Computed values

DD-PBE0 on HSE06 geometries gives the Ta-Sr pair (TaHf–SrHf) in ordered Hf0.5Zr0.5O2 (Pc) (polar orthorhombic phase, Hf and Zr in alternate (001) planes, charge 0, spin 1/2, about C1 symmetry, nucleus: Ta with 7 O at 1.85 to 2.28 Å, part of the defect, 3.74 Å from the atom with the most spin) (remark: transition-metal guests' couplings missed their lab check; this charge is never the stable one; the isotropic part lacks core polarization) a dipolar hyperfine coupling constant of ¹⁸¹Ta (T in A∥ = a_iso + 2T) of 0.12 MHz.